We ran r²SCAN on Ba<sub>3</sub>Ti<sub>2</sub>S<sub>7</sub> (space group I4/mmm) and found that its closest Ti–S contact distance is 2.40 angstrom and its closest Ba–S contact distance is 3.16 angstrom.